Computed values

V2CO in R-3m, P = 3 GPa by PBEsol -> DOS(EF) 0.507 states/eV per atom, average vF 4.319 10⁵ m/s
NbMoS4 in P-6m2, +1% biaxial strain in the (0001) plane by PBE+D3(BJ) -> DOS(EF) 0.444 states/eV per atom, strain energy Es 2.848 meV/atom, mean in-plane stress (negative in compression) 2.506 GPa
rock-salt scandium antimonide in Fm-3m, lattice parameters set to ScBi values by PBEsol -> DOS(EF) 0.177 states/eV per atom, average vF 6.432 10⁵ m/s
MgCuSe2 in P3m1, +4.5% shear strain between [11-20] and [0001] by PW91 -> DOS(EF) 0.608 states/eV per atom, average vF 3.213 10⁵ m/s
AsVSe4 in P-6m2 by optB88-vdW (remark: doubtful) -> DOS(EF) 0.273 states/eV per atom
rock-salt ZrN in Fm-3m, +1% uniaxial strain along [001] by r²SCAN -> DOS(EF) 0.329 states/eV per atom, average vF 10.35 10⁵ m/s, strain energy Es 1.825 meV/atom, uniaxial stress σ (positive in tension) 4.817 GPa
TiNbS4 in Cmmm by PBE -> DOS(EF) 0.526 states/eV per atom
NiMn3Te4 in C2/m by LDA -> DOS(EF) 0.800 states/eV per atom, electron spin polarization in an energy window around EF 0.24 %, maximum local spin moment 2.610 μB